DFT results

orthorhombic Sn2Ag5Mg2 in Amm2 was studied in DFT-r2SCAN, where its states at Fermi level with spin-orbit coupling equals 0.32 per eV per atom.